Simulation summary

We ran DFT-PBEsol on Co2Ni [P-3m1] and found that its magnetization M is 1.27 Bohr magnetons per atom.
We ran DFT-PBEsol on Co3Mo [Pm-3m] and found that its magnetization M is 0.12 Bohr magnetons per atom.